Simulation summary

| Formula | Symmetry | Case | Method | Remark | Result |
|---|---|---|---|---|---|
| NaBi2 | Fd-3m | K substituting for Na, 25% K | r2SCAN meta-GGA | doubtful: a reported test of magnetic order or of stability may not show what is said of it | average bond length at the dopant site (16 nearest neighbors) 4.007 Å; relative change in volume per atom 0.835 % |
| Sr-Ag-Ga-Sn compound Sr2Ag4GaSn3 | C222 | Ba_Sr center, substituted fraction x = 1/6 | r2SCAN meta-GGA | - | average bond length at the dopant site (16 nearest neighbors) 3.651 Å |
| Sr-Mg-Ag compound SrMg6Ag2 | P4/mmm | Y_Sr center, substituted fraction x = 1/4 | r2SCAN meta-GGA | - | average bond length at the dopant site (16 nearest neighbors) 3.561 Å; relative change in volume per atom -1.798 % |